DFT results

1. intermetallic MgTi<sub>5</sub>Ni<sub>6</sub> (C2/m), point defect Sc<sub>Ti</sub> (site 2 of 3), 1 out of 10: PET-OMAD-S (machine-learned potential) substitution energy E<sub>sub</sub> -0.06 eV
2. lithium strontium phosphide LiSrP (P6<sub>3</sub>/mmc), (11-20)-oriented surface, 6.5 Å slab: TASK calculated band-gap energy 2.18 eV
3. Mg<sub>2</sub>Zn<sub>4</sub>S<sub>5</sub>Se (Cm), point defect V<sub>S</sub><sup>×</sup> (site 1 of 5), relative to the pure elements, supercell of 36 atoms: MACE-MPA-0+D3(BJ) (machine-learned potential) defect formation energy 4.26 eV
4. mercury bismuth arsenide HgBiAs (P3m1), (11-20)-oriented surface, 10.2 Å slab: DFT-HSE06 calculated minimum direct energy gap 0.764 eV